Simulation summary

rev-vdW-DF2 predicts that the breakup of surface-bound TiNBr2 into surface-bound TiBr2 and N fragments on (100)-oriented, N/Ti-terminated TiN has a length of the breaking Ti-N bond in the transition state of 3.16 angstrom, an absolute value of the transition-state imaginary frequency, frozen slab of 34 cm^-1, a net Bader charge of the adsorbate at the transition state of -0.73 e and a zero-point energy contribution to the forward activation barrier of -0.03 eV.